According to GGA-PBE, As₂O₅Si (No. 113) has an atomic volume of 22.5 Å³ per atom. According to r²SCAN, FeNiSi (No. 62) (spin polarisation off) has an atomic volume of 10.5 Å³ per atom.